r²SCAN+rVV10 run on Na2NbI6 (P321) finished: bulk modulus = 16 GPa
r2SCAN run on Nb6C5 (Pmmm) finished: bulk modulus = 275 GPa
r2SCAN run on Ca2Ti3O8 (C2/m) finished: bulk modulus = 141 GPa
r²SCAN+rVV10 run on Nd10Bi3Te3 (P-62m) finished: bulk modulus = 63 GPa
r²SCAN+U run on Rb2VO3 (Cmce) finished: bulk modulus = 36 GPa
r2SCAN run on Zr3SnO8 (P-1) finished: bulk modulus = 197 GPa
r2SCAN run on Ir2Ge3 (P63/mmc) finished: bulk modulus = 176 GPa
r2SCAN run on MgAl10O16 (Cm) finished: bulk modulus = 212 GPa